First-principles data

At the hybrid DFT (HSE06) level, NH at an sulfur site in freestanding monolayer 2H-MoS$_2$ (remark: such sites, shapes and spins missed their lab check) shows a total spin magnetisation (q = 0) of 0.0 μB.
At the hybrid DFT (HSE06) level, freestanding monolayer h-BN with Mo substituted at the B site (remark: such sites, shapes and spins missed their lab check) shows a total spin magnetisation (q = -1) of 4 μB, a nearest-neighbour Mo–N distance in charge state -1 of 2.01 Å and a Bader (QTAIM) charge of the Mo atom, q = -1 of 0.90 e.
At the hybrid DFT (HSE06) level, O vacancy close to the GaN(0001)/Al$_2$O$_3$ interface (3.1 Å into the amorphous Al2O3 from interface 1, the Ga face, (0001), of GaN against Al2O3, at a site bonded to 3 Al) (remark: one site in one model) shows a spin-only total magnetic moment of the supercell, charge state +2 of 0.00 μB and a R$_{min}$(Al-Al) across the vacancy (charge +2) of 3.98 Å.
According to hybrid DFT (HSE06), a Si vacancy near the interface of HfO2 on Si(001) (3.1 Å into the Si from interface 1, the upper (001) face of Si against HfO2, at a site bonded to 4 Si) (remark: one site in one model; the carrier is trapped on other atoms nearby) has a spin-only total magnetic moment of the supercell, charge state +1 of 1 μB, a R$_{min}$(Si-Si) across the vacancy (charge +1) of 2.42 Å and a Hirshfeld spin population of the most spin-polarized atom, Si, charge state +1 of 0.47 μB.
At the hybrid DFT (HSE06) level, V_O with added H near the a-Al$_2$O$_3$/a-In$_3$GaZn$_2$O$_8$ interface (0.6 Å into the amorphous In3GaZn2O8 from interface 2) (remark: one site in one model) shows a spin-only total magnetic moment of the supercell, charge state +1 of 0.00 μB, a shortest bond length of the H atom, to Al, charge state +1 of 1.673 Å and an intrinsic atomic orbital charge, H atom, q = +1 of -0.24 e.
At the hybrid DFT (HSE06) level, an As dangling bond (backed by one As, one Ga and one In) with O in place of the As near the interface of Al2O3 on As-terminated In0.5Ga0.5As(001) (0.9 Å into the In0.5Ga0.5As from interface 1, the upper As-terminated (001) face of In0.5Ga0.5As against Al2O3) (remark: one site in one model; the defect moves or rebonds away from this site; its depth differs with its charge) shows a spin-only total magnetic moment of the supercell, charge state +2 of 0.00 μB, a shortest bond length of the O atom, to As, charge state +2 of 1.926 Å and an intrinsic atomic orbital charge, O atom, q = +2 of -0.72 e.
At the HSE06+D3(BJ) level, H at an interstitial site near the interface between the MoS$_2$ monolayer and its amorphous HfO$_2$ overlayer (5.4 Å into the amorphous HfO2 from interface 2, bonded to 1 O at charge +1, bonded to 3 Hf at charge -1) (remark: one site in one model) shows a spin-only total magnetic moment of the supercell, charge state +1 of 0.00 μB, a shortest bond length of the H atom, to O, charge state +1 of 0.995 Å and an intrinsic atomic orbital charge, H atom, q = +1 of 0.37 e.
According to hybrid DFT (HSE06), an O vacancy with 2 N in place of 2 O beside it near the interface of amorphous SiO$_2$ on amorphous InGaZnO$_4$ (1.3 Å into the amorphous InGaZnO4 from interface 1) (remark: one site in one model) has a spin-only total magnetic moment of the supercell, charge state -2 of 0.00 μB.
According to hybrid DFT (HSE06), OH at an tellurium site in freestanding monolayer 2H-MoTe$_2$ (remark: the same atoms are lower as another defect; the spin is unsure; may be a broken-symmetry spin state; such sites, shapes and spins missed their lab check) has a total spin magnetisation (q = -1) of 2 μB.
According to hybrid DFT (HSE06), O vacancy decorated with 2 H atoms near the amorphous Al$_2$O$_3$/amorphous InGa$_3$Zn$_2$O$_8$ interface (0.7 Å into the amorphous Al2O3 from interface 1) (remark: one site in one model) has a spin-only total magnetic moment of the supercell, charge state +2 of 0.00 μB.
According to hybrid DFT (HSE06), a Ge dangling bond back-bonded to three Ge atoms near the GeO$_2$/Ge(001) interface (0.8 Å into the Ge from interface 1) (remark: one site in one model) has a spin-only total magnetic moment of the supercell, charge state 0 of 1 μB, a nearest-neighbor distance of the Ge atom, to Ge, charge state 0 of 2.418 Å, an intrinsic atomic orbital charge, Ge atom, q = 0 of 0.02 e and a Hirshfeld spin population of the most spin-polarized atom, Ge, charge state 0 of 0.51 μB.
At the rev-vdW-DF2 on r2SCAN+rVV10 geometries level, one H2O molecule on free-standing graphene with a six-atom hole (one ring) whose 6 rim atoms are replaced by N (dissociated and chemisorbed) (remark: one such state, which may not be the lowest; the spin state depends on the k-mesh) shows a net spin magnetisation of 0.00 μB.
At the hybrid DFT (HSE06) level, W_In with added H near the a-HfO$_2$/a-In$_3$GaZn$_2$O$_8$ interface (1.3 Å into the amorphous In3GaZn2O8 from interface 1) (remark: one site in one model; its depth differs with its charge) shows a spin-only total magnetic moment of the supercell, charge state +4 of 0.00 μB.
According to hybrid DFT (HSE06), a Si dangling bond back-bonded to three Si atoms near the Si$_2$N$_2$O/Si(001) interface (1.0 Å into the Si from interface 2) (remark: one site in one model) has a spin-only total magnetic moment of the supercell, charge state +1 of 0.00 μB, a nearest-neighbor distance of the Si atom, to Si, charge state +1 of 2.321 Å and an intrinsic atomic orbital charge, Si atom, q = +1 of 0.24 e.
According to hybrid DFT (HSE06), a Si dangling bond (backed by two Si and one Ge) with added H near the interface of HfO2/SiO2 on Si0.5Ge0.5(001) strained to Si (0.6 Å into the Si0.5Ge0.5 from interface 1, the upper (001) face of Si0.5Ge0.5 against SiO2) (remark: one site in one model) has a spin-only total magnetic moment of the supercell, charge state 0 of 0.00 μB.
According to hybrid DFT (HSE06), near-interface regular Si-Si bond in Si$_4$O$_5$N$_2$ on Si(001) (1.0 Å into the Si from interface 1, at a site bonded to 1 O + 3 Si) (remark: one site in one model) has a spin-only total magnetic moment of the supercell, charge state +2 of 0.00 μB and a R$_{min}$(Si-Si) across the vacancy (charge +2) of 4.21 Å.
At the hybrid DFT (HSE06) level, H added to a Zn vacancy near the interface of amorphous HfO$_2$ on amorphous InGaZn$_4$O$_7$ (2.2 Å into the amorphous InGaZn4O7 from interface 1) (remark: one site in one model; the passivant doesn't stay bonded at the defect; its depth differs with its charge) shows a spin-only total magnetic moment of the supercell, charge state -1 of 0.00 μB, a shortest bond length of the H atom, to O, charge state -1 of 1.012 Å and an intrinsic atomic orbital charge, H atom, q = -1 of 0.35 e.
At the HSE06+D3(BJ) level, an O dangling bond with two Hf back bonds close to the interface of amorphous HfO$_2$ on monolayer WS$_2$ (1.2 Å into the amorphous HfO2 from interface 1) (remark: one site in one model) shows a spin-only total magnetic moment of the supercell, charge state 0 of 1 μB, a shortest bond length of the O atom, to Hf, charge state 0 of 2.076 Å, an intrinsic atomic orbital charge, O atom, q = 0 of -0.52 e and a Hirshfeld spin population of the most spin-polarized atom, O, charge state 0 of 0.71 μB.
At the hybrid DFT (HSE06) level, an O vacancy with 2 La in place of 2 Hf beside it near the interface of amorphous HfO2 on amorphous In2O3 (5.4 Å into the amorphous HfO2 from interface 1) (remark: one site in one model) shows a spin-only total magnetic moment of the supercell, charge state +2 of 0.00 μB.
At the hybrid DFT (HSE06) level, a regular carbon-carbon bond close to the polar-face 4H-SiC/SiO$_2$ interface in model 4 (1.1 Å into the 4H-SiC from interface 1, the Si face, (0001), of 4H-SiC against SiO2, at a site bonded to 1 C + 3 Si) (remark: one site in one model) shows a spin-only total magnetic moment of the supercell, charge state 0 of 0.00 μB and a R$_{min}$(C-C) across the vacancy (charge 0) of 1.64 Å.
At the hybrid DFT (HSE06) level, an O vacancy with 2 N in place of 2 O beside it near the interface of amorphous HfO$_2$ on amorphous InGa$_3$Zn$_2$O$_8$ (0.7 Å into the amorphous InGa3Zn2O8 from interface 1) (remark: one site in one model; the defect moves or rebonds away from this site) shows a spin-only total magnetic moment of the supercell, charge state +1 of 1 μB and a Hirshfeld spin population of the most spin-polarized atom, N, charge state +1 of 0.77 μB.
At the hybrid DFT (HSE06) level, interstitial H near the interface of amorphous Al2O3 on amorphous InGaZn4O7 (3.9 Å into the amorphous Al2O3 from interface 1, bonded to 1 O at charge +1, bonded to 2 Al at charge -1) (remark: one site in one model) shows a spin-only total magnetic moment of the supercell, charge state +1 of 0.00 μB, a shortest bond length of the H atom, to O, charge state +1 of 0.969 Å and an intrinsic atomic orbital charge, H atom, q = +1 of 0.40 e.
According to hybrid DFT (HSE06), O vacancy close to the GaN(1-100)/SiO$_2$ interface (3.5 Å into the amorphous SiO2 from interface 2, at a site bonded to 2 Si) (remark: one site in one model) has a spin-only total magnetic moment of the supercell, charge state +2 of 0.00 μB and a R$_{min}$(Si-Si) across the vacancy (charge +2) of 5.17 Å.
At the hybrid DFT (HSE06) level, a Si DB with three O nearest neighbours near the Si(001)/SiO$_2$ interface (model #3) (3.6 Å into the amorphous SiO2 from interface 2) (remark: one site in one model) shows a spin-only total magnetic moment of the supercell, charge state +1 of 0.00 μB, a shortest bond length of the Si atom, to O, charge state +1 of 1.549 Å and an intrinsic atomic orbital charge, Si atom, q = +1 of 1.93 e.